| Formula | System | Method | Remark | QCC C_Q for In-115 [MHz] |
|---|---|---|---|---|
| amorphous InGaZnO4 of low density (5.53 g/cm³) | In atom (bonded to 5 O at 2.09 to 2.29 Å), defect-free, quenched sample 1 | r2SCAN with semicore states | such values missed their lab check, which had only other elements; a learned potential made the glass; the sign means little, as η is near 1 | -298 |